Computed values

At the DFT (LDA) level, W substituting for Nb (5-fold site) in Ba2Nb5O9 (P4/mmm) (1 in 10) (remark: doubtful: it includes the strain energy of another functional's geometry) shows a ΔE_sub of 1.85 eV.

According to DFT-PBEsol, Al on the Ge site (next to 2 Ge and 2 Sn) in Sn5Ge5Si2 (Pm) (1 in 10) has a ΔE_sub of 0.19 eV.

According to DFT-PBEsol, Se substituting for Ge in Zr3GeO8 (I-42m) (1 in 4) has a ΔE_sub of 4.45 eV.

According to DFT-r2SCAN, Zn on the Al site (site 3 of 5) in InGa2Al5P8 (Pm) (1 in 10) has a ΔE_sub of 1.65 eV.